Computed values

- Ag_3 cluster on monolayer MoS2, lowest form found, unreacted with the surface: rev-vdW-DF2 (remark: the same calculation in r2SCAN+rVV10 missed its lab check) binding energy per atom relative to isolated adatoms (positive = bound) 0.69 eV, E_detach (one atom to an isolated adatom) 1.02 eV, E/atom above the bulk metal 1.37 eV, binding energy per atom relative to free atoms (positive = bound) 1.40 eV
- interstitial Al atom in borosilicate glass with a B:Si ratio of 4:15, charge +1, mean over cells: RPA on r2SCAN's orbitals (remark: not checked against measurements; the glass is a bond-switching model; from 1 of 2 cells) migration-barrier difference from r2SCAN for moving 10 Å out of the lowest-energy site 0.10 eV
- Ti2AlC in P63/mmc, H migration by the interstitial mechanism, no tunneling, in the fastest direction, within the (001) plane, under 1 bar of H2, as if the solution stayed dilute and no compound formed: r2SCAN+rVV10 + harmonic transition-state theory on rescaled r2SCAN geometries and vibrations (remark: not checked against measurements) log10 permeability in atoms/(m·s) at 800 °C 18.7
- a-In–Ga–Zn–O with cation ratio In:Ga:Zn = 1:3:2, O atom (bonded to 2 Ga and 1 Zn; 3.02 Å from the defect) at an O vacancy (charge 0; the missing O was bonded to 2 Ga and 1 Zn; nearest metals Ga at 1.6 Å, Ga at 1.7 Å, Zn at 1.8 Å, Ga at 3.7 Å and Zn at 3.9 Å): r2SCAN (remark: such values missed their lab check; a learned potential made the glass) NQCC C_Q for ¹⁷O 5.09 MHz, quadrupolar asymmetry 0.50
- *WO2I2 → *WO2I + *I on t-WSi2(112) (tetragonal phase, Si-terminated): harmonic transition-state theory on RPBE//rev-vdW-DF2 (remark: the surface itself rearranges; the saddle is mainly another motion than the bond's breaking) log10(k_f/s⁻¹) at 200 °C 9.4, log10(k_f/s⁻¹) at 300 °C 9.9, log10(k_f/s⁻¹) at 400 °C 10.3
- Si0.5Ge0.5(100)-(2×1), with one H on each dimer atom, etch step (*GeH)(*Si)2SiH + HCl(g) → (*GeH)(*Si)SiHCl + *SiH (HCl breaking the Si-Si back bond), at the Si that starts bonded to H at 1.49, Si at 2.35, Si at 2.36 and Ge at 2.46 Å, whose 2.36 Å bond breaks, 1.22 nm² cell: HSE06-D3(BJ)//r2SCAN+rVV10 with a ωB97M-V cluster correction (remark: not checked against measurements; one random arrangement of the alloy) binding energy of the reactant to the surface (negative if bound) -0.19 eV, reaction energy from separated reactants to product -0.40 eV
- adlayer of MoCp on Mo/Si-terminated tetragonal MoSi2(110), 1.25 nm² cell: optB88-vdW//rev-vdW-DF2 (remark: not checked against measurements; at best metastable in rev-vdW-DF2) E_f per adsorbate at 4.0 nm⁻² (average, referenced to Mo(s), CH4(g) and H2(g)) 5.34 eV
- otherwise clean GaN(10-10), reaction C2H5* → H* + C2H4(g) (β-hydride elimination; the group's β H atom goes to a surface Ga atom that is two bonds from its site) at two bonded surface atoms (Ga-C2H5 and N-H), 1.32 nm² cell: RPBE//r2SCAN+rVV10 (remark: not checked against measurements) overall reaction energy, products separated 1.60 eV, surface reaction energy excluding product desorption 1.43 eV, product desorption energy 0.17 eV